First-principles data

Ta4WTe10 (No. 8), neutral tellurium vacancy (site 2 of 10), relative to the pure elements, supercell of 45 atoms by MACE-MPA-0 (machine-learned potential) (remark: doubtful: it includes the strain energy of another functional's geometry) => defect formation enthalpy ΔHf 1.55 eV
Mg3AgIn (No. 221), neutral magnesium vacancy (14-fold site), relative to the pure elements, supercell of 30 atoms by r2SCAN (remark: doubtful) => defect formation enthalpy ΔHf 0.19 eV
LaSe2 (No. 12), neutral fluorine in an interstitial position, 24-atom cell, Se-rich growth conditions by r2SCAN => defect formation enthalpy ΔHf -2.28 eV
TiSi2C3 (Cm), neutral Si vacancy (site 2 of 4), 48-atom cell, from the pure elements by PBEsol => defect formation enthalpy ΔHf 4.73 eV
FeNi14Si (No. 123), neutral nickel vacancy (site 4 of 5), relative to the pure elements, supercell of 32 atoms by r2SCAN+rVV10 (remark: doubtful: it includes the strain energy of another functional's geometry) => defect formation enthalpy ΔHf 1.40 eV
Ga7P4Sb3 (No. 8), neutral antimony vacancy (site 2 of 3), relative to the pure elements, supercell of 42 atoms by LDA (remark: doubtful: it includes the strain energy of another functional's geometry) => defect formation enthalpy ΔHf 2.55 eV
Fe2Co (No. 139), neutral iron vacancy, 27-atom cell, Co-rich growth conditions by SevenNet-0 (machine-learned potential) (remark: doubtful: it relaxed to a cell whose proportions differ from the given one's by over 8%) => defect formation enthalpy ΔHf 1.62 eV
Zr6C3O2 (C2/m), neutral C vacancy (site 1 of 2), 33-atom cell, from the pure elements by SevenNet-0 (machine-learned potential) => defect formation enthalpy ΔHf 2.23 eV
ordered Fe3Ge0.5Si0.5 (No. 123), neutral silicon vacancy, relative to the pure elements, supercell of 32 atoms by MACE-MPA-0 (machine-learned potential) => defect formation enthalpy ΔHf 3.05 eV
SrClBr (No. 129), neutral bromine interstitial, relative to the pure elements, supercell of 24 atoms by PBEsol => defect formation enthalpy ΔHf 1.35 eV
WTi8CrC10 (No. 12), neutral antisite chromium on the titanium sublattice (site 3 of 4), relative to the pure elements, supercell of 40 atoms by r2SCAN+rVV10 (remark: doubtful: it includes the strain energy of another functional's geometry) => defect formation enthalpy ΔHf 2.44 eV
Al2PAs (C2/m), neutral As vacancy, 32-atom cell, from the pure elements by HSE06 (remark: doubtful: it includes the strain energy of another functional's geometry) => defect formation enthalpy ΔHf 1.55 eV